Computed values

| crystal | symmetry | case | theory | remark | result |
|---|---|---|---|---|---|
| gaseous MoCl5(NiPr2) | - | name: pentachloro(diisopropylamido)molybdenum | ωB97X-D3(BJ) | - | shortest Mo-Cl distance (center to ligand) 2.249 Å; longest Mo-Cl distance (center to ligand) 2.309 Å; Mo-N distance 2.219 Å; smallest Cl-Mo-Cl angle 89 degrees; largest Cl-Mo-Cl angle 177 degrees; smallest Cl-Mo-N angle 80 degrees |
| antiferrodistortive SrTiO3 | - | Au substitutional on Ti, net spin 1 μB at charge 0 and 0 μB at charge -1 | HSE06 + one-dimensional multiphonon theory | one charge is never the lowest (negative U); depends on the cell's size; may include a distortion of the host itself; other routes probably dominate; depends on where the coupling is taken; such values missed their lab check badly, and real capture can be far faster | direct multiphonon capture cross-section at 300 K (hole capture at charge -1) 2.9e-15 cm²; direct multiphonon capture cross-section at 150 K (hole capture at charge -1) 2.5e-15 cm²; direct multiphonon capture cross-section at 450 K (hole capture at charge -1) 3.5e-15 cm²; direct multiphonon capture coefficient at 300 K (hole capture at charge -1) 1.9e-08 cm³/s; activation energy of the capture cross-section near 300 K (hole capture at charge -1) 0.01 eV |
| beta-Ga2O3 | C2/m | Zn substitutional on Ga, on the Ga site with 4 O neighbours at a mean 1.84 Å, net spin 2 μB at charge +1 and 1 μB at charge 0, in a metastable form at charge 0 | DD-r2SCAN | such values missed their lab check | emission width at 0 K (electron capture at charge +1) 0.61 eV |
| gaseous ScCl3 | - | name: scandium trichloride | G0W0@ωB97X-D3(BJ)//ωB97X-D3(BJ) | not checked against measurements | binding energy of occupied level 1 (counted from the highest, with levels of like energy grouped) 11.8 eV; binding energy of occupied level 2 (counted from the highest, with levels of like energy grouped) 12.4 eV; binding energy of occupied level 3 (counted from the highest, with levels of like energy grouped) 13.0 eV; binding energy of occupied level 4 (counted from the highest, with levels of like energy grouped) 13.5 eV; binding energy of occupied level 5 (counted from the highest, with levels of like energy grouped) 24.5 eV |
| 2H-AlN | - | complex of a H interstitial defect and a Sc substitutional on Al, charge -1 | r²SCAN | - | Bader charge of N (one atom 3.5 Å from the defect's centre) -2.40 e; Bader charge of Al (one atom 3.5 Å from the defect's centre) 2.40 e |
| wurtzite GaN | P6_3mc | complex of a Mg substitutional on Ga and a Ca substitutional on Ga, charge 0, spin 1, about C1 symmetry, nucleus: Ga with 4 N at 1.93 to 1.94 Å, 1.93 Å from the atom with the most spin | r2SCAN on HSE06 geometries | - | quadrupole coupling eQVzz/h of ⁶⁹Ga 10.9 MHz; net spin on the atom (in its Voronoi cell) -0.008 electrons |
| amorphous GaZnO_x (Ga/Zn = 5/1) | - | O atom (bonded to 2 Ga and 1 Zn; 2.58 Å from the defect) at an O vacancy holding two H (charge +2; as one H on metal and a hydroxyl; the missing O was bonded to 2 Ga and 1 Zn; nearest metals Ga at 1.8 Å, Ga at 2.1 Å, Zn at 2.5 Å, Ga at 2.9 Å and Ga at 3.1 Å) | r²SCAN | such values missed their lab check; a learned potential made the glass | quadrupole coupling C_Q of ¹⁷O 3.19 MHz; field-gradient asymmetry η 0.63 |
| transition state 3 of the SiH2(GeH3)-GeH3 + HF2⁻ reaction in water (Si–Ge scission pathway, cluster model of SiGe) | - | no further explicit waters, etchant at 1 mol/L, associative path; at this point: H transfer | B3LYP-D4/C-PCM | - | Si-Ge distance (bond to the leaving group) 3.854 Å; magnitude of the imaginary frequency 1054 cm-1 |
| oxygen-vacancy–fluorine complex near the interface of HfO2-capped GaN(0001) | - | 0.8 Å into the amorphous HfO2 from interface 1, the Ga face, (0001), of GaN against HfO2 | HISS | one site in one model; shallow levels aren't counted; includes a wider rearrangement of the stack | stable charge across the gap of GaN 1 e |
| 4H-SiC | - | complex of a S substitutional on C and a P substitutional on Si, 4H polytype, charge +1, Cs symmetry, local vibrational mode: the 2nd highest of 3, mostly of atoms other than the defect's P, in a phonon gap | HSE06 at r2SCAN's lattice | its lab check passed, but had no case like this | harmonic wavenumber 695 cm-1 |
| O_i near the SiO2/Si0.75Ge0.25(001) interface, Si0.75Ge0.25 strained to Si | - | 1.7 Å into the Si0.75Ge0.25 from interface 1, bonded to 3 Si at charge +2, bonded to 2 Si at charge 0 | r²SCAN | one site in one model; one charge is only metastable; the same calculation in HSE06 missed its lab check | transition level above valence band of Si0.75Ge0.25 (+2/0) -0.83 eV |
| zinc blende GaAs | - | complex of a missing Ga atom and a Sn substitutional on Ga, charge 0, spin 1, about Cs symmetry, nucleus: As with 4 Ga at 2.45 to 2.47 Å, 7.87 Å from the atom with the most spin, mean of 2 alike | HSE06 | probably depends on the cell's size; the isotropic part lacks core polarization; in a test radical the isotropic part was over 25% off the all-electron value | isotropic ⁷⁵As hyperfine coupling a 4.98 MHz; axial ⁷⁵As hyperfine coupling b (A∥ = a + 2b) 8.34 MHz |